At the DFT (LDA) level, ZnNi2Hf [P4/mmm, No. 123] shows a calculated VBM–CBM gap of 0.00 eV.
At the DFT-HSE06 level, Ga2Tl3Na3N6 [P-6, No. 174] shows a calculated VBM–CBM gap of 0.00 eV.
According to PBEsol+DMFT, ZnCo3Mn5Ta3 [P3m1, No. 156] has a calculated VBM–CBM gap of 0.00 eV.
At the DFT-r2SCAN level, InZnAsTe [R3m, No. 160] shows a calculated VBM–CBM gap of 0.61 eV.
At the HSEsol level, Zn2HgMg2S5 [I-4m2, No. 119] (keeping the Mg2HgZn2Se5 lattice) shows a calculated VBM–CBM gap of 1.95 eV.
According to DFT (LDA), NaHS [Pmc2_1, No. 26] has a calculated VBM–CBM gap of 2.77 eV.
At the AM05+SOC level, Li4BaSb2 [R-3m, No. 166] shows a calculated VBM–CBM gap of 0.28 eV.
According to DFT-PBEsol, AlGaZnS4 [I-4, No. 82] has a calculated VBM–CBM gap of 2.85 eV.